When an H atom (neighbours Ga at 1.61 Å (which has 3 O), Zn at 2.02 Å (3 O); nearest O at 2.62 and 2.65 Å) at an O vacancy holding two H (charge 0; as two H on metals; the missing O was bonded to 2 Ga and 1 Zn; nearest metals Zn at 1.8 Å, Ga at 2.0 Å, Ga at 2.2 Å, In at 3.6 Å and Zn at 3.7 Å) in InGaZnO$_{4}$ quenched into the amorphous state at 270 K ps⁻¹ is calculated with HSE06 on r2SCAN geometries (remark: such values missed their lab check, which had only other elements; a learned potential made the glass; includes a lasting rearrangement of the glass), the ²H quadrupole coupling constant C_Q is 0.075 MHz and the electric-field-gradient (EFG) asymmetry η is 0.08.